Calculated properties

YPO2S (space group P3m1, #156) was studied in TASK (remark: doubtful), where its orientationally averaged effective hole mass (harmonic average) equals 1.096 m_e.
Within r²SCAN, Ra2LaRuO6 (space group Fm-3m) (remark: not the ground state; doubtful) is found to have an orientationally averaged effective hole mass (harmonic average) of 2.410 m_e.
barium tin sulfide (BaSn2S3) (space group I4/mmm, #139) was studied in mTASK, where its orientationally averaged effective hole mass (harmonic average) equals 0.162 m_e and its median optical transition energy E_med equals 3.804 eV.
Zn3CdS2Se2 (space group Cm, #8) was studied in rev-vdW-DF2, where its orientationally averaged effective hole mass (harmonic average) equals 0.281 m_e, its Γ-point frequency of the computational cell's topmost phonon branch equals 303.9 1/cm and its energy of mixing ΔE_mix (reference states: Cd2SSe and Zn2SSe, both in space group Cm) equals 11.20 meV per atom.